IrAl (space group Pm-3m), free-standing 1.06 nm thick (110) film, 5 atomic layers, 300 K, current along [1-10]; PBEsol + non-self-consistent spin-orbit coupling on rescaled r2SCAN geometries (remark: not checked against measurements); ballistic electrical conductance per unit transverse length: 5.20 G₀/nm; ballistic conductance per unit area: 0.381 ×10¹⁵ S/m²; ratio of ballistic conductance per cross-sectional area to that of the bulk: 1.24; (σ/τ)/(σ/τ)_bulk at equal constant τ: 1.00
rhodium aluminide (space group #221), substrate-free layer, 3.01 nm thick, parallel to the (111) plane, 35 atomic layers, Al-terminated on both sides, T = 300 K, transport along [1-21]; DFT (r2SCAN) (remark: not checked against measurements); ballistic Landauer conductance per unit width at μ − EF = -0.2 eV: 15.3 G₀/nm; ballistic Landauer conductance per unit width at μ − EF = -0.1 eV: 15.4 G₀/nm; ballistic Landauer conductance per unit width at μ − EF = +0.1 eV: 15.0 G₀/nm; ballistic Landauer conductance per unit width at μ − EF = +0.2 eV: 16.1 G₀/nm